Simulation summary

cubic LiNaSiH<sub>6</sub> (space group #216), neutral V<sub>H</sub>, 36-atom cell; r²SCAN; mean outward relaxation of the nearest neighbours around the defect: -0.066 angstrom; max. displacement of host atoms: 0.120 angstrom
monoclinic ordered Ga<sub>0.5</sub>Al<sub>0.5</sub>N (space group #8), neutral V<sub>Ga</sub> (site 2 of 3), 36-atom cell; GGA-PBEsol; mean outward relaxation of the nearest neighbours around the defect: 0.171 angstrom; max. displacement of host atoms: 0.195 angstrom
tetragonal FeBiO<sub>2</sub>S (space group #99), neutral Bi<sub>Fe</sub>, 30-atom cell; GGA-PBE; mean outward relaxation of the nearest neighbours around the defect: 0.232 angstrom; max. displacement of host atoms: 0.505 angstrom
trigonal ordered InP<sub>0.5</sub>Sb<sub>0.5</sub> (space group #156), neutral V<sub>P</sub>, 36-atom cell; GGA-PBE; mean outward relaxation of the nearest neighbours around the defect: -0.319 angstrom; max. displacement of host atoms: 1.313 angstrom
cubic Sn<sub>3</sub>HfC<sub>4</sub> (space group #215), neutral V<sub>Sn</sub>, 32-atom cell; GGA-PBE; mean outward relaxation of the nearest neighbours around the defect: 0.240 angstrom; max. displacement of host atoms: 0.245 angstrom
hexagonal MoW<sub>2</sub>NbS<sub>8</sub> (space group #187), neutral V<sub>S</sub> (site 2 of 4), 36-atom cell; PBE+D3(BJ); mean outward relaxation of the nearest neighbours around the defect: 0.058 angstrom; max. displacement of host atoms: 0.067 angstrom
tetragonal In<sub>2</sub>CuLiSe<sub>4</sub> (space group #82), neutral V<sub>Se</sub>, 32-atom cell; GGA-PBE; mean outward relaxation of the nearest neighbours around the defect: 0.055 angstrom; max. displacement of host atoms: 0.689 angstrom
trigonal ordered W<sub>0.5</sub>Mo<sub>0.5</sub>Se<sub>1.5</sub>Te<sub>0.5</sub> (space group #156), neutral W<sub>Te</sub>, 24-atom cell; rev-vdW-DF2; mean outward relaxation of the nearest neighbours around the defect: -0.190 angstrom; max. displacement of host atoms: 0.207 angstrom